Calculations on Mn_Sc at the Σ11 (113)[1-10] STGB in L1₂ Al3Sc (solute coverage of 0.9 nm⁻²) with DFT (r2SCAN) yield a closest Mn-Al approach of 2.64 Å, a closest Mn-Sc approach of 2.93 Å, a Bader charge qB of the Mn impurity of -0.33 e, a dilation normal to the GB plane relative to the clean GB of -0.05 Å and a manganese solute magnetic moment of 3.40 μ_B.